DFT results

interstitial H atom in the vicinity of the a-La₂O₃/a-SiO₂ interface, 4.2 Å deep in the amorphous SiO₂ measured from interface #1, number of bonds: 1 to O for charge +1 e, 1 to Si for charge -1 e by TASK (remark: one site in one model; shallow levels aren't counted; its depth differs with its charge) -> q(E_F = E_VBM), a-La₂O₃ 1 e, q at E_F = E_CBM of amorphous La₂O₃ -1 e